crystal  symmetry  method  result
C$_{9}$H$_{9}$N$_{5}$O  P-1  r2SCAN+rVV10  C 2p orbital occupancy per atom 2.6; C 2p-band center vs. VBM (occupied states) -5.38 eV; H 1s orbital occupancy per atom 0.6; H 1s-band center vs. VBM (occupied states) -6.88 eV; O 2p orbital occupancy per atom 4.7; O 2p-band center vs. VBM (occupied states) -3.79 eV
C1 Ga2 V6  I4/mmm  DFT-r2SCAN  C 2p orbital occupancy per atom 3.4; occupied C 2p band centre relative to E$_{F}$ -4.31 eV
B6 Hf1 Zr2  P6/mmm  DFT-r2SCAN  Hf 5d orbital occupancy per atom 3.0; occupied Hf 5d band centre relative to E$_{F}$ -4.08 eV; Zr 4d orbital occupancy per atom 3.0; occupied Zr 4d band centre relative to E$_{F}$ -3.87 eV; B 2p orbital occupancy per atom 2.5; occupied B 2p band centre relative to E$_{F}$ -5.02 eV
Ba1 In2 Pd1 Sn1  I4mm  DFT-r2SCAN  Ba 5p orbital occupancy per atom 6.0; occupied Ba 5p band centre relative to E$_{F}$ -13.72 eV; Pd 4d orbital occupancy per atom 9.4; occupied Pd 4d band centre relative to E$_{F}$ -3.01 eV; In 5s orbital occupancy per atom 1.3; occupied In 5s band centre relative to E$_{F}$ -5.28 eV
ZnAl2S4  Pm  DFT-r2SCAN  Zn 3d orbital occupancy per atom 10; Zn 3d-band center vs. VBM (occupied states) -7.25 eV; Al 3p orbital occupancy per atom 1.6; S 3p orbital occupancy per atom 4.9; S 3p-band center vs. VBM (occupied states) -3.24 eV
Au2 Sn1 Sr2  Immm  DFT-r2SCAN  Au 5d orbital occupancy per atom 9.8; occupied Au 5d band centre relative to E$_{F}$ -4.72 eV; Sn 5s orbital occupancy per atom 1.7; occupied Sn 5s band centre relative to E$_{F}$ -7.13 eV; Sn 5p orbital occupancy per atom 3.7; occupied Sn 5p band centre relative to E$_{F}$ -2.05 eV
Al1 Mn3 Pd12  P4/mmm  DFT-r2SCAN  Mn 3d orbital occupancy per atom 5.4; occupied Mn 3d band centre relative to E$_{F}$ -2.89 eV; Pd 4d orbital occupancy per atom 9.3; occupied Pd 4d band centre relative to E$_{F}$ -2.73 eV; Al 3p orbital occupancy per atom 1.9; occupied Al 3p band centre relative to E$_{F}$ -3.93 eV
Au2 La2 Si4 Y1 Zn2  Immm  DFT-r2SCAN  Au 5d orbital occupancy per atom 9.6; occupied Au 5d band centre relative to E$_{F}$ -5.37 eV; Zn 3d orbital occupancy per atom 9.9; occupied Zn 3d band centre relative to E$_{F}$ -7.70 eV; Si 3p orbital occupancy per atom 3.3; occupied Si 3p band centre relative to E$_{F}$ -3.20 eV